Computed values

Q: What does optB88-vdW give for a Bi atom occupying a Sc lattice site (BiSc) in strontium scandate (space group Cmcm) (1 of 12 replaced)?
A: The calculated maximum gap around the Fermi energy is 2.217 eV and the calculated gap between the highest occupied and lowest unoccupied levels is 2.217 eV.

Q: What does optB88-vdW give for the SrPd4Bi2(001) surface (space group P4_2/mnm) (10.9 Å thick)?
A: The vacuum work function is 4.01 eV.

Task: estimate the DFT-r2SCAN result for a Sn atom occupying a Hf lattice site (SnHf) in hafnium silicate (space group I4_1/amd) (1 of 6 replaced).
Answer: ΔE_sub 7.12 eV

Task: estimate the DFT-HSE06 result for HfV3C4 (space group R-3m) (remark: doubtful: it includes the strain energy of another functional's geometry).
Answer: formation energy from the elements -0.60 eV atom⁻¹

Task: estimate the PBEsol0 result for a vanadium atom occupying a Ti lattice site in cadmium titanate (space group Pmc2_1) (1 of 8 replaced) (remark: doubtful).
Answer: calculated maximum gap around the Fermi energy 3.410 eV
In the lab, undoped CdTiO3 (phase not stated) shows a band gap of 2.8 eV.

Q: What does HISS give for a slab cut parallel to the (10-10) plane of TaCrAlC (thickness: approx. 8 Å, indexing: ordered cell, substitution: Zr for outermost Al)?
A: The calculated band gap is 0.00 eV.

Task: estimate the r2SCANh result for an As atom occupying a Te lattice site (AsTe) (site 6 of 6) in Cd3HgZn2Te6 (space group P3m1) (x_As = 4.17%) (remark: doubtful).
Answer: net spin magnetic moment per cell 0.000 μB and maximum spin magnetic moment on a single atom 0.000 μB

Task: estimate the mBEEF result for an O atom occupying a S lattice site (OS) (site 2 of 4) in Hf4S4SeTe3 (space group P3m1) (1 of 12 replaced).
Answer: electronic DOS in a window of about ±0.4 eV centered on the Fermi energy 0.225 states/eV per atom

Q: What does DFT-HSE06 give for the SrAu2AgZn2(11-20) surface (space group P-3m1) (8.9 Å thick)?
A: The vacuum work function is 3.68 eV.

Q: What does DFT-PBEsol give for Ba substituting for Nb in NbIr (space group P4/mmm) (1 in 16)?
A: The electronic DOS in a window of about ±0.4 eV centered on the Fermi energy is 0.793 states/eV per atom.

Task: estimate the PET-OMat-S (machine-learned potential) result for Ni3CuAl3 (space group R3m).
Answer: bulk modulus K 129 GPa

Q: What does PET-OMat-S (machine-learned potential) give for ScRhAu2 (space group I-4m2)?
A: The Hill shear modulus is 52.35 GPa, the polycrystalline Young's modulus (Hill) is 140.0 GPa, the elastic stiffness constant C11 is 186.3 GPa, the elastic stiffness constant C12 is 125.4 GPa, the elastic stiffness constant C13 is 117.7 GPa and the elastic stiffness constant C33 is 197.3 GPa.

Q: What does DFT-HSE06 give for Ge7S2Te5 (space group Cm)?
A: The calculated maximum gap around the Fermi energy is 0.820 eV and the calculated gap between the highest occupied and lowest unoccupied levels is 0.820 eV.

Task: estimate the DFT-r2SCAN result for neutral interstitial Li (Li_i) in Sn12GeSiO16 (space group P3m1) (calculated in a cell of 30 atoms).
Answer: largest atomic shift in the host crystal 0.231 Å

Task: estimate the DFT (LDA) result for a P atom occupying a Se lattice site (PSe) in sodium hydrogen selenide (space group Ama2) (1 of 16 replaced).
Answer: calculated gap between the highest occupied and lowest unoccupied levels 0.193 eV

Task: estimate the DFT-r2SCAN result for neutral interstitial O (O_i) in ScZrRuGa (space group P4mm) (calculated in a cell of 32 atoms).
Answer: largest atomic shift in the host crystal 0.369 Å

Q: What does DFT-PBEsol give for the (11-20) surface of ZnAlAsS (space group R3m) (9.8 Å film)?
A: The calculated direct gap E_g,dir is 1.888 eV.

Q: What does DFT-HSE06 give for Mn substituting for Os in OsHCl6 (space group C2/m) (1 in 4) (remark: doubtful: it includes the strain energy of another functional's geometry)?
A: The ΔE_sub is -0.39 eV.

Task: estimate the DFT-r2SCAN result for a substitutional Bi atom (BiTe) (site 2 of 4) in tellurium (space group P2_12_12_1) (1 of 32 replaced).
Answer: unit-cell parameter a 7.570 Å, lattice parameter b 8.543 Å, c-axis length 9.609 Å, avg. dopant–NN distance (3 neighbors) 3.041 Å and volume change per atom -1.237 %

Q: What does DFT-HSE06 give for a neutral Sc-site vacancy (VSc) (site 4 of 4) in Sc6CoAg2 (space group Amm2) (27-atom supercell, referenced to the pure elements) (remark: doubtful: it includes the strain energy of another functional's geometry)?
A: The defect formation enthalpy ΔH_f is 1.71 eV.

Q: What does DFT-HSE06 give for the (100) surface of Ta4WC5 (space group C2/m) (4.5 Å film) (remark: doubtful)?
A: The electronic DOS in a window of about ±0.2 eV centered on the Fermi energy is 0.333 states/eV per atom.

Q: What does r2SCAN+D3(BJ)-ATM give for the Hg3S2Se(010) surface (space group Cc) (12.7 Å thick)?
A: The calculated direct gap E_g,dir is 0.641 eV.

Q: What does DFT-PBEsol give for the Co2Ni3Al2(100) surface (space group C2/m) (7.5 Å thick)?
A: The nearest-neighbor distance averaged over all atoms is 2.363 Å, the vertical distance between the film's topmost and bottommost nuclei is 6.609 Å and the shortest interatomic contact is 2.268 Å.

Q: What does vdW-DF3-opt2 give for Ge substituting for Ga (site 3 of 3) in Ga3Al3P4As2 (space group Cm) (1 in 9)?
A: The calculated maximum gap around the Fermi energy is 0.633 eV and the calculated gap between the highest occupied and lowest unoccupied levels is 0.000 eV.

Task: estimate the DFT-PBEsol result for a neutral Na vacancy in NaLiBe2P2 (space group P-3m1) (54-atom cell, from the pure elements).
Answer: defect formation enthalpy ΔH_f 2.26 eV

Q: What does DFT-PBEsol give for KHfCl3 (space group P6_3/mmc) (remark: doubtful)?
A: The electronic DOS in a window of about ±0.4 eV centered on the Fermi energy is 0.346 states/eV per atom.

Q: What does r2SCAN+SOC give for Ca3AuAl3Ge2 (space group P31m)?
A: The electronic DOS in a window of about ±0.4 eV centered on the Fermi energy is 0.174 states/eV per atom.

Q: What does BLYP give for an Al atom occupying a Ga lattice site (AlGa) in Y2IrGa3 (space group P6_3/mmc) (1 of 18 replaced)?
A: The electronic DOS in a window of about ±0.4 eV centered on the Fermi energy is 0.553 states/eV per atom.

Q: What does PET-OMat-S (machine-learned potential) give for BeTl2SiTe4 (space group I-42m) (remark: without LO-TO splitting)?
A: The highest Γ-point phonon frequency is 434 1/cm.

Q: What does v2-sregTM give for HfRhP (space group P31m)?
A: The electronic DOS in a window of about ±0.4 eV centered on the Fermi energy is 0.468 states/eV per atom.

Task: estimate the DFT-HSE06 result for a neutral Ir vacancy in W3Mo3RuIr (space group R3) (32-atom cell).
Answer: electronic DOS in a window of about ±0.4 eV centered on the Fermi energy 0.757 states/eV per atom

Q: What does r2SCAN+rVV10 give for a Ba atom occupying a La lattice site (BaLa) in K2AcLaS4 (space group P2/m) (1 of 4 replaced) (remark: doubtful: the moment doesn't fit the electron count, so bands are partly filled on this k-mesh)?
A: The net spin magnetic moment per cell is 0.734 μB and the maximum spin magnetic moment on a single atom is 0.096 μB.